Calculated properties

Crystal; System; Theory; Remark; Core-level Ni 2p3/2 binding-energy shift (relative to the substrate's own line) [eV]
clean NiSi(010) (Pnma setting, b the shortest axis); "surface Ni atom (bonded to 5 Si, and to Al of the adsorbate; 0.1 Å below the adsorbate-free surface's top heavy atom) beside reacted AlEt3 (split into C4H10Al (on Ni) and C2H5 (on Si)), coverage 0.89 per nm²"; PBEsol ΔSCF on r²SCAN+rVV10 geometries; "its lab check passed, but had no case like this; the thin slab distorts; the surface is metastable, as it has a lower form; other products may be lower"; -0.52